Li/CdTe(001); r2SCAN with HSE06 band edges (remark: this method failed a lab check: a barrier's change between two contacts on one III–V crystal; this method failed a lab check: a barrier's change between two nitrides or other such compounds on Si or Ge); Schottky barrier height for electrons: -0.56 eV; Schottky barrier height for holes: 1.80 eV
Cmcm CrB(111) on R-3m NaTmS2(0001); r2SCAN+rVV10 with HSE06 band edges (remark: this method failed a lab check: a barrier's change between two metals on one substrate; 4f levels left out); Schottky barrier height for electrons: 2.81 eV; Schottky barrier height for holes: 0.35 eV
InGaSb2(100) [zincblende (110)] on CaPdF6(01-12); r2SCAN+rVV10; ideal work of separation: 1.61 J/m^2; shortest nearest-neighbour distance across the interface: 1.95 Å; interfacial dipole shift: -2.06 eV
rhombohedral BaTiO3(11-20) on CuScO2(11-22); r2SCAN+rVV10; ideal work of separation: 1.76 J/m^2; shortest nearest-neighbour distance across the interface: 1.88 Å